We ran r2SCAN with semicore states on a Ga atom (bonded to 4 O at 1.79 to 1.90 Å) in amorphous In-Ga-Zn oxide (In:Ga:Zn = 5:1:6) (defect-free, quenched sample 2) (remark: such values missed their lab check; a learned potential made the glass) and found that its quadrupole coupling C_Q of ⁷¹Ga is 20.5 MHz.